Computed values

Calculations on monoclinic Ti4Ni4GeSi3 (Pm, no. 6) (at 8 GPa) with PBEsol yield a longest Ge bond length in the first coordination shell of 2.598 Å and a ΔV/V of -3.945 %.